CaCd2Sb2 (space group P-3m1) by AFQMC on cohesion (against r2SCAN+rVV10) => cohesive energy correction ΔE_coh from AFQMC -0.24 eV/atom
Sb3AsS6 (space group Pmc21) by r2SCAN+rVV10 => K_0 28 GPa
defect chalcopyrite cadmium gallium telluride by r2SCAN+rVV10 => K_0 33 GPa
Cu2TeS(102) surface (space group Pca21) by r2SCAN => E_surf 0.30 J/m^2